Calculated properties

Task: estimate the r2SCAN meta-GGA result for an O atom (bonded to 3 In and 1 Zn; 2.72 Å from the defect) at an O vacancy holding one H (charge +1; as H on metal; the missing O was bonded to 3 In and 1 Ga; nearest metals Ga at 1.7 Å, In at 2.3 Å, In at 2.6 Å, In at 2.7 Å and In at 3.3 Å) in amorphous oxide with a metal composition of In:Ga:Zn = 3:1:1 (remark: not checked against measurements; a learned potential made the glass; without the cell's charged background, about 0.2 eV higher per unit of positive charge; with the core hole its sign may differ).
Answer: O 1s binding energy shift in the initial-state approximation, relative to the O mean in the pristine film 0.43 eV and initial-state chemical shift of the O 1s XPS binding energy from the same atom's defect-free value 0.23 eV

Q: What does harmonic transition-state theory on RPBE//rev-vdW-DF2 give for the reaction Ru(C2H5)Cp(CO)2* + O* → Ru(C2H5)(CO)2* + cyclo[CH(O)CHCHCHCH]* on Ru(10-15) (remark: the saddle is only one stage's, and another may be higher; DFT didn't follow the whole path; the saddle is mainly another motion than the bond's breaking)?
A: The log10 of the forward rate constant in s⁻¹ at 200 °C, per site at unit coverages is -10.7, the log10 of the forward rate constant in s⁻¹ at 300 °C, per site at unit coverages is -6.6, the log10 of the forward rate constant in s⁻¹ at 400 °C, per site at unit coverages is -3.7 and the 300 °C reverse rate constant per site at unit coverages, log10(k/s⁻¹) is -12.2.

Q: What does harmonic transition-state theory on RPBE//rev-vdW-DF2 give for the surface reaction IrF6* + Si* ⟶ IrF5* + SiF* on the Ir(211) slab?
A: The log10 of the forward rate constant in s⁻¹ at 200 °C, per site at unit coverages is 7.7, the log10 of the forward rate constant in s⁻¹ at 300 °C, per site at unit coverages is 8.6, the log10 of the forward rate constant in s⁻¹ at 400 °C, per site at unit coverages is 9.3 and the 300 °C reverse rate constant per site at unit coverages, log10(k/s⁻¹) is -12.0.

Q: What does r2SCAN+rVV10 give for an O vacancy near the interface of amorphous HfO2 on monolayer WSe2 (2.0 Å into the amorphous HfO2 from interface 2, at a site bonded to 3 Hf, Fermi level at the VBM of monolayer WSe2, against O2 molecules) (remark: one site in one model; not checked against measurements)?
A: The E_f (q = +1) is 4.92 eV.

Q: What does HSE06 hybrid DFT give for oxygen vacancy (V_O) close to the interface between amorphous Al2O3 and amorphous SiO2 (5.2 Å deep in the a-Al2O3 layer measured from interface 1, bonded to 4 Al) (remark: one site in one model; a metastable level; the glass itself may hold the carrier; a nearby site is lower; a lower state of another sort isn't counted; includes a wider rearrangement of the stack; not converged with the cell's size; a lower structure may be missing; this method missed its lab check; includes rebonding)?
A: The vertical defect level above the valence band edge of amorphous Al2O3, charge state +1 to +2 is 2.83 eV, the lattice relaxation energy following the vertical +1 → +2 transition is 1.87 eV and the offset ΔQ of the potential energy minima in the configuration coordinate diagram, +2/+1 is 3.9 amu^½ Å.

Task: estimate the ωB97M-V//r2SCAN+rVV10 result for the reaction SiH2(g) → SiH2* (addition to dangling bonds; the Si atom bridges the two sites) at an atom of a step's edge and a top atom bonded to it (bare Si and bare C) on otherwise H-terminated 4H-SiC(000-1) with bilayer steps (2.62 nm² slab cell) (remark: not checked against measurements; a structure isn't fully relaxed).
Answer: energy change on going from the separated reactants to the product -3.23 eV

Q: What does scalar-relativistic r2SCAN give for a neutral Zn atom interacting with a neutral Pb atom in vacuum (positive sign corresponds to δ+ on Pb, lowest electronic state obtained)?
A: The electric dipole moment at an internuclear distance of 1.4 Å is 0.33 D, the electric dipole moment at an internuclear distance of 1.5 Å is 0.12 D, the electric dipole moment at an internuclear distance of 1.6 Å is -0.07 D, the electric dipole moment at an internuclear distance of 1.8 Å is -0.40 D, the electric dipole moment at an internuclear distance of 2 Å is -0.66 D and the electric dipole moment at an internuclear distance of 2.2 Å is -0.85 D.

Task: estimate the DFT (PBEsol) result for GaN (wurtzite), Zn content 8.33% and Hf content 8.33% of cation sites ((0001) film, -2% biaxial strain, one Ga40Zn4Hf4N48 SQS, single-domain) (remark: not checked against measurements).
Answer: e33 piezoelectric coefficient 0.75 C/m2, e31 piezoelectric coefficient -0.65 C/m2, e15 piezoelectric coefficient -0.39 C/m2 and piezoelectric modulus e31,f of a laterally clamped film -0.88 C/m2

Task: estimate the r2SCAN+rVV10 result for 1,3-dimethylimidazol-2-ylidene adsorbed on Si(100)-(2×1), with one Cl on each dimer atom (adsorbed as the whole molecule, 0.85 per square nanometre) (remark: a bond of the surface opens).
Answer: distortion energy of the surface on adsorption 2.94 eV, adsorbate strain energy (distortion/interaction analysis) 0.20 eV, adsorbate-surface interaction energy E_int at the adsorbed geometry -4.20 eV and non-local van der Waals contribution to the adsorption energy -0.64 eV

Task: estimate the r2SCAN meta-GGA result for an O atom (bonded to 3 Ga; 2.53 Å from the defect) at interstitial H (charge +1; as a hydroxyl; nearest metals Ga at 2.3 Å, Ga at 2.3 Å, Ga at 2.8 Å, Ga at 2.8 Å and Ga at 3.2 Å) in a-Ga2O3 (remark: not checked against measurements; a learned potential made the glass; without the cell's charged background, about 0.2 eV higher per unit of positive charge; with the core hole its sign may differ).
Answer: O 1s binding energy shift in the initial-state approximation, relative to the O mean in the pristine film 0.82 eV and initial-state chemical shift of the O 1s XPS binding energy from the same atom's defect-free value 0.30 eV

Task: estimate the PBEsol on HSE06 geometries result for zirconium on the aluminum site in α-Al2O3 (R-3c) (charge -1, spin 1, about C3 symmetry, nucleus: Al with 6 O at 1.82 to 2.01 Å, 3.45 Å from the atom with the most spin, mean of 3 alike).
Answer: aluminum-27 nuclear quadrupole coupling eQV_zz/h -7.72 MHz and local spin population from Voronoi analysis 0.005 electrons

Q: What does r2SCAN+rVV10 give for a free-standing (001) slab of antipolar orthorhombic (Pbca) HfO2 with 6 cation layers (hkl in the 10.0 × 5.2 × 5.0 Å cell setting, NH-for-O substitution at 2 per 52 Å² on each face) (remark: not checked against measurements)?
A: The σ_surf along the 5.21 Å cell vector (tension-positive convention) is -2.15 N/m, the surface stress σs perpendicular to the 5.21 Å cell vector (negative if compressive) is 0.93 N/m and the magnitude of the surface shear stress along the 5.21 Å cell edge is 0.30 N/m.

Task: estimate the HSE06 on r2SCAN geometries result for an extra Sn atom in fluorosilicate glass (SiOF) with 7% F (mean over the most stable site of each cell) (remark: not checked against measurements; the glass is a bond-switching model).
Answer: ε(2+/+) − Ev 3.16 eV and ε(+/0) − Ev 4.75 eV

Q: What does PBE0-D3(BJ)/SMD//B3LYP-D4 with 12 explicit outer waters give for H⁺ release from [Bi(H2O2)(OH)(H2O)4]²⁺ yielding [Bi(HO2)(OH)(H2O)3]⁺ + H2O in water (ligand, in any protonation state: peroxide) (remark: the same calculation in ωB97M-V/SMD missed its lab check; the method's mean absolute error on like measurements is 2.2 log units)?
A: The pKa (25 °C) is 0.3.

Q: What does r2SCAN meta-GGA give for interstitial H near the Si0.75Ge0.25/Si(001) interface, with the Si0.75Ge0.25 pseudomorphic (1.3 Å into Si, measured from interface 1, 2 Si bonds (q = +1), 1 Si bonds (q = -1)) (remark: one site in one model; shallow levels aren't counted)?
A: The thermodynamically stable charge state for EF at the Si0.75Ge0.25 valence band maximum is 1 e and the stable charge q at the Si0.75Ge0.25 conduction-band edge Fermi level position is -1 e.

Q: What does PBE0-D3(BJ) give for the gas-phase reaction ZrCl3(NEt2) → ZrCl3 + NEt2 (remark: not checked against measurements)?
A: The bond-breaking enthalpy at 298 K is 365.8 kJ/mol and the reaction entropy at 298 K and 1 bar is 180 J/(mol K).

Task: estimate the DD-PBE0 on HSE06 geometries result for the vacancy–vacancy complex (V_N–V_Si) in sinoite (Si2N2O) (charge +1, spin 1, about C1 symmetry, nucleus: O with 2 Si at 1.62 to 1.63 Å, 2.62 Å from the atom with the most spin).
Answer: ¹⁷O isotropic hyperfine coupling constant -3.82 MHz, anisotropic part b of the ¹⁷O hyperfine interaction (A∥ = a_iso + 2b) -3.55 MHz, e²qQ/h for ¹⁷O -5.32 MHz and local spin population from Voronoi analysis 0.037 electrons

Q: What does harmonic transition-state theory on optB88-vdW//rev-vdW-DF2 give for the elementary step SiH* → H* + Si* on the Si-terminated TaSi2(10-12) slab (remark: the same calculation in rev-vdW-DF2 missed its lab check on barriers)?
A: The log10(kf/s⁻¹) at 200 °C is 7.6, the log10(kf/s⁻¹) at 300 °C is 8.6, the log10(kf/s⁻¹) at 400 °C is 9.2 and the 300 °C reverse rate constant per site at unit coverages, log10(k/s⁻¹) is 8.3.

Q: What does PBE0-D3(BJ)//ωB97X-D3(BJ) give for the vapor-phase conversion of CuCl and SiH2Cl2 into CuH and SiHCl3 by exchange of ligands (remark: not checked against measurements; the saddle lies below the separated products)?
A: The Δ‡H at 298 K (singlet PES, referenced to separated reactants) is 13.2 kJ/mol.

Task: estimate the scalar-relativistic r2SCAN result for a neutral B atom interacting with a neutral W atom in vacuum (different orbitals for different spins, lowest state found).
Answer: Nα − Nβ at R = 1 Å 3, Nα − Nβ at R = 1.1 Å 3, Nα − Nβ at R = 1.2 Å 3, Nα − Nβ at R = 1.6 Å 3 and Nα − Nβ at R = 1.8 Å 3

Q: What does scalar-relativistic MP2 give for an isolated pair of neutral S and Ti atoms (lowest electronic state found, head-on collision, by centre-of-mass energy) (remark: not checked against measurements)?
A: The distance of closest approach at 1 eV is 1.561 Å, the distance of closest approach at 3 eV is 1.508 Å, the distance of closest approach at 10 eV is 1.380 Å, the distance of closest approach at 30 eV is 1.182 Å, the distance of closest approach at 100 eV is 0.925 Å and the distance of closest approach at 300 eV is 0.699 Å.

Task: estimate the LDA on r2SCAN+rVV10 geometries result for Al substituting for Hf paired with an O vacancy at the 180° domain wall on (100) in polar orthorhombic (Pca2₁) HfO2 (with the tetragonal pattern reversed and the polar layers in register, charge +1, defect at (0, 0, 0) and (-0.25, -0.25, 0.25) of the non-polar parent's cell, 3-fold O site, one defect per 51 Å² of wall, wall moving with oxygen crossing the cation plane) (remark: not checked against measurements; the wall slides freely from some places; a well on the path isn't counted; uncorrected for its images' field, which can attract the wall).
Answer: ΔE_barrier for the DW to pass the defect, overall, easier direction 0.978 eV and overall energy barrier for the domain wall to pass the defect, harder direction 1.079 eV

Task: estimate the scalar-relativistic Hartree-Fock result for a neutral C atom interacting with a neutral Y atom in vacuum (lowest-energy electronic solution found, vs. two non-interacting atoms) (remark: not checked against measurements).
Answer: interaction potential at an internuclear distance of 1.5 Å 2.625 eV and interaction potential at an internuclear distance of 1.6 Å 1.194 eV

Q: What does r2SCAN+rVV10 give for a wurtzite Al0.67Sc0.33N(0001) capacitor with short-circuited Pt(111) electrodes (8 cation planes thick, ordered alloy with zigzag chains of the rarer cation, fcc Pt strained to fit the film, abrupt single-domain model, with 1/3 N added for each outermost cation at its top interface, polarized away from the top interface) (remark: not checked against measurements)?
A: The out-of-plane internal field E_int in the film (positive if parallel to the polarization) is -0.8 MV/cm.